Simulation summary

Compound  Symmetry  System  Method  Result
Bi2InTaO7  Imma  -  r2SCAN meta-GGA  electron band mass 0.60 m_0
orthorhombic Sc3Zn2Ga3  No. 63  -  r2SCAN meta-GGA  electric field gradient Vzz at Zn 3.10 ×10²¹ V/m²; EFG asymmetry parameter η at the Zn site 0.32; absolute value of the nuclear quadrupole coupling constant of zinc 9.15 MHz; highest ν_NQR(Zn) 2.69 MHz
trigonal Ba3As2S8  No. 164  -  r2SCAN+rVV10  electron effective mass in the ab plane 0.34 m_0; conduction-band effective mass along c 0.73 m_0
orthorhombic CaAu  No. 63  -  r2SCAN meta-GGA  worst-axis ρ0λ 20.0 ×10⁻¹⁶ Ω m²
tetragonal Ca2In5Ga  No. 139  -  r2SCAN meta-GGA  5s orbital population per In atom (occupied states) 1.3; indium 5s band centre (filled states only, Fermi level at zero) -5.13 eV; 5p orbital population per In atom (occupied states) 2.1; indium 5p band centre (filled states only, Fermi level at zero) -2.78 eV; 4s orbital population per Ga atom (occupied states) 1.4; gallium 4s band centre (filled states only, Fermi level at zero) -5.44 eV
Ca2Ir3Ga9  C2/c  193Ir Mössbauer spectrum  r2SCAN meta-GGA  site-averaged isomer shift δIS (rel. to Ir metal) -0.14 mm/s
monoclinic Zr2CoRhAs2  No. 6  -  HSE06 hybrid DFT  calculated VBM–CBM gap 1.42 eV
tetragonal Zr2PdGa2  No. 127  -  r2SCAN meta-GGA  4d orbital population per Zr atom (occupied states) 3.0; zirconium 4d band centre (filled states only, Fermi level at zero) -1.90 eV; 4d orbital population per Pd atom (occupied states) 9.1; palladium 4d band centre (filled states only, Fermi level at zero) -3.43 eV; 4s orbital population per Ga atom (occupied states) 1.1; gallium 4s band centre (filled states only, Fermi level at zero) -6.89 eV
monoclinic Y2Pt6Ga  No. 12  -  r2SCAN meta-GGA  D(EF) with spin-orbit interaction 0.47 per eV per atom
tetragonal PbVO3  -  -  r2SCAN+U  electron band mass 5.80 m_0
double perovskite Sr2CoUO6  -  -  r2SCAN+U  mh* along b 1.1 m_0; hole effective mass mh* at 5° from [100] 1.8 m_0; hole eff. mass (5° from ab-plane normal) 2.9 m_0
rhombohedral MnZr4(PO4)6  No. 148  -  r2SCAN+U  average QTAIM charge of Mn 1.63 e; average QTAIM charge of Zr 2.82 e; average QTAIM charge of P 3.91 e; average QTAIM charge of O -1.52 e